Crystal, Case, Functional, Remark, Net Ni growth per cycle (200 °C) [atoms/nm²], Net Si growth per cycle (200 °C) [atoms/nm²], Net Ni growth per cycle (300 °C) [atoms/nm²], Net Si growth per cycle (300 °C) [atoms/nm²], Net Ni growth per cycle (400 °C) [atoms/nm²], Net Si growth per cycle (400 °C) [atoms/nm²]
"thermal ALD of NiSi on Ni/Si-terminated NiSi(010) (axes b < a < c) from NiCp(NO), then SiH3CH3", "doses: 10 Pa for 2 s then 100 Pa for 10 s, with 5 s purges", a mean-field microkinetic model on rev-vdW-DF2 (worse than guessing on published processes), "this model missed its lab check; growth from the precursor alone may be false; the model has no sink for the precursor's carbon, so any that stays limits growth; no growth of NiSi, with solid Si3N4 favoured; that may be false, as this functional puts deposition too far uphill", 0.00, 0.00, 0.00, 0.00, 0.00, 0.00